Computed values

a free-standing (001) film of 6 cation layers cut from polar orthorhombic (Pca21) HfO2, polar axis c, 1×2 cell, with 2 × (OH⁻ added on the positive face and H⁺ added on the negative face), doped with 1 Ba for Hf and 1 O vacancy per 52 Å² cell, dopants in the outermost cation layer at the polarization's negative face; LDA on r2SCAN+rVV10 geometries (remark: the same calculation in r2SCAN+rVV10 missed its lab check; the doped film is only metastable with the dopants in the middle; includes a lasting rearrangement of the host with the dopants in the middle); segregation energy from the film's middle (negative if favorable): -2.673 eV per Ba